formula; symmetry; system; theory; remark; result
cubic In4Sb3As; No. 215; -; MACE-MPA-0 (machine-learned potential); -; "largest normal-mode wavenumber at the simulation cell's Brillouin-zone center 188.2 cm-1; enthalpy of mixing ΔH_mix from the F-43m end members InSb and InAs 9.430 meV atom⁻¹"
monoclinic HfZrGeSiO8; No. 6; -; vdW-DF2; doubtful: the cell and its end members may not have kept one structure; enthalpy of mixing ΔH_mix from the Pm end members Hf2GeSiO8 and Zr2GeSiO8 0.477 meV atom⁻¹
SnPtS2Se2; P2/m; sheet, 1 layer; HSE06@PBE; -; calculated minimum direct energy gap 2.259 eV
monoclinic SnSi3Ge4; No. 8; C_Ge defect (site 3 of 4), 12.5% C-doped; PBE; -; "a-axis length 14.72 Å; b-axis lattice constant 3.918 Å; c lattice constant 6.853 Å; average bond length at the dopant site (4 nearest neighbors) 2.105 Å; volume change per atom -7.884 %"